Calculated properties

[ωB97M-V//ωB97X-D3(BJ)] formation of PtH(NH2)Cl2(CO) from PtCl2(CO) and NH3 by gas-phase oxidative addition (remark: this method missed its lab check on activation energies): enthalpy of the singlet transition state relative to the separated reactants at 298 K = 45.3 kJ/mol
[r2SCAN-D4//PBE0-D3(BJ)] gas-phase reaction Mo((CH3)3CN)2Cl2 → Mo((CH3)3CN)(NH)Cl2 + CH3C(CH2)CH3 (remark: the same calculation in ωB97M-V missed its lab check on main-group barriers): transition-state enthalpy relative to reactants at 298 K, one step = 221.6 kJ/mol
[ωB97M(2)//PBE0-D3(BJ)] the gas-phase reaction SiH3I → SiHI + H2 (remark: the same calculation in ωB97M-V missed its lab check on main-group barriers): transition-state enthalpy relative to reactants at 298 K, one step = 255.7 kJ/mol
[ωB97M-V//ωB97X-D3(BJ)] gas-phase reaction Si(CH3)3(N(CH3)2) + cyclo[OSiH2OSiH2OSiH2OSiH2] → Si(CH3)3(OSiH2OSiH2OSiH2OSiH2N(CH3)2), second reactant: a molecular model of a siloxane ring of four Si; surface modeled: silica (remark: not checked against measurements): enthalpy of the singlet transition state relative to the separated reactants at 298 K = 90.6 kJ/mol
[ωB97M-V//ωB97X-D3(BJ)] the gas-phase reaction Hf(MeCp)2(CH3)2 + cyclo[OSiH2OSiH2OSiH2] → Hf(OSiH2OSiH2OSiH2CH3)(MeCp)2(CH3), second reactant: a molecular model of a siloxane ring of three Si; surface modeled: silica (remark: not checked against measurements): enthalpy of the singlet transition state relative to the separated reactants at 298 K = 64.7 kJ/mol
[r2SCAN-D4//PBE0-D3(BJ)] the gas-phase reaction Zr(NMe2)3(OEt) → Zr(NMe2)3(OH) + C2H4 (remark: not checked against measurements): H_TS − H_reactants at 298 K, single step = 259.5 kJ/mol
[ωB97M-V//PBE0-D3(BJ)] the gas-phase reaction GaEtCl2 → GaHCl2 + C2H4 (remark: this method missed its lab check): H_TS − H_reactants at 298 K, single step = 197.7 kJ/mol, Gibbs free energy of activation at 298 K and 1 bar (one step) = 203 kJ/mol, Gibbs free energy of activation at 500 K and 1 bar (one step) = 206 kJ/mol, Gibbs free energy of activation at 700 K and 1 bar (one step) = 208 kJ/mol
[ωB97M(2)//PBE0-D3(BJ)] gas-phase reaction Ga(NEt2)3 + NH3 → Ga(NH2)(NEt2)2 + HNEt2 (remark: not checked against measurements; the reactants first form a complex; the barrier from the reactants' complex may be much higher): enthalpy of activation, ΔH‡, at T = 298 K for a single step, with separated reactants as the zero of enthalpy = -3.3 kJ/mol